Simulation summary

Formula & Symmetry & Theory & Remark & Result \\
\hline
Bi$_{3}$FeO$_{7}$ & C222$_{1}$, orthorhombic & DFT-PBEsol & not the ground state & atomic volume 13.5 A^3/atom \\
MnBSi & P2$_{1}$/m, monoclinic & r2SCAN+rVV10 & doubtful: it includes the strain energy of another functional's geometry & E$_{f}$ -0.27 eV/atom \\